Computed values

Crystal, Symmetry, Case, Method, Remark, Result
Ra2ScPtO6, "Fm-3m, cubic", "Ir_Pt, site fraction 1/4", r2SCAN, "doubtful: the cells may be in different spin or electronic states, so their differences needn't come from the stated change", substitutional energy -2.0 eV
AgCuHgSiSe4, "I-4, tetragonal", "In_Hg, site fraction 1/4", r2SCAN, -, substitutional energy -0.3 eV
Ir3Co, "Pmmm, orthorhombic", "neutral Vac_Ir (next to 2 Co and 10 Ir), 32-atom supercell, Ir-rich conditions", MACE-MPA-0 (machine-learned potential), -, formation energy 2.1 eV
Sb4Te3, "R-3m, rhombohedral", "Br_Te (3-fold site), site fraction 1/12", PBEsol, -, substitutional energy -0.1 eV
(110) AgAl3 surface, "P4/nmm, tetragonal", t_film = 10.2 Å, optB86b-vdW, -, work function 4.6 eV
Mg9In4, "I4/m, tetragonal", -, PBEsol, -, density of states within about 0.4 eV of the Fermi energy 0.386 states/eV per atom
(110) ordered Mg2.5Zn0.5Ga2 surface, "P4/mmm, tetragonal", t_film = 7.0 Å, r2SCAN+SOC, doubtful: it includes the strain energy of another functional's geometry, surface energy 0.7 J/m²
CaPbSn2O6, Amm2, "neutral Pb-on-Sn antisite, 30-atom cell, from the pure elements", PBEsol, doubtful: the cell isn't fully relaxed, formation energy 2.6 eV
Sr2CuO3, Immm, "Na substituting for Sr, 1 in 10", HSE06, -, density of states within about 0.4 eV of the Fermi energy 0.070 states/eV per atom
HfMoFe4, F-43m, "Sc substituting for Hf, 1 in 4", HISS, -, density of states within about 0.4 eV of the Fermi energy 0.270 states/eV per atom; spin polarisation of the electronic states near the Fermi level 66.20 %; maximum spin magnetic moment on a single atom 3.028 μB
(110) Sc5Pd4Al surface, "P4/mmm, tetragonal", t_film = 9.3 Å, MACE-MPA-0 (machine-learned potential), -, surface energy 1.1 J/m²
Ge3N4, "P31c, trigonal", "Ta_Ge (site 2 of 2), site fraction 1/12", HSE06, doubtful: it includes the strain energy of another functional's geometry, substitutional energy 0.4 eV